Calculated properties

Task: estimate the ωB97X-D3(BJ) result for the gas-phase silylation reaction BBr$_3$ + Si$_2$Cl$_6$ → BBr$_2$SiCl$_3$ + SiBrCl$_3$.
Answer: r(B–Br) of the reacting bond in the first reactant 1.89 Å, Mayer bond order (MBO) of the reactive B–Br bond in the first reactant 1.38, atomic charge of B in the first reactant from Hirshfeld population analysis 0.09 e, reactive silicon–silicon bond length in the second reactant 2.31 Å, MBO(Si–Si) for the reacting bond in the second reactant 0.90 and Hirshfeld charge q(Si) at the reaction centre of the second reactant 0.24 e

Q: What does ωB97X-D3(BJ) give for the homogeneous gas reaction in which BH$_2$Br and SiH$_4$ swap ligands to yield BH$_3$ and SiH$_3$Br?
A: The r(B–Br) of the reacting bond in the first reactant is 1.89 Å, the Mayer bond order (MBO) of the reactive B–Br bond in the first reactant is 1.34, the atomic charge of B in the first reactant from Hirshfeld population analysis is 0.15 e, the bond distance d(Si–H) (reactant 2, reacting bond) is 1.48 Å, the BO_Mayer(Si–H) of the reacting bond in reactant 2 is 0.96 and the silicon partial charge in reactant 2 (Hirshfeld scheme) is 0.29 e.

Q: What does ωB97X-D3(BJ) give for the insertion channel of the gas-phase GeH$_2$ + BBr$_3$ reaction leading to BBr$_2$GeH$_2$Br?
A: The r(B–Br) of the reacting bond in the first reactant is 1.89 Å, the Mayer bond order (MBO) of the reactive B–Br bond in the first reactant is 1.38 and the atomic charge of B in the first reactant from Hirshfeld population analysis is 0.09 e.

Task: estimate the ωB97X-D3(BJ) result for the reactant complex of the gas-phase ligand exchange TiHBr3 + BH3 → TiH2Br2 + BH2Br (singlet).
Answer: r(B–Br) for the bond made in the reaction 3.62 Å and Mayer bond order of the B–Br bond formed in the reaction 0.00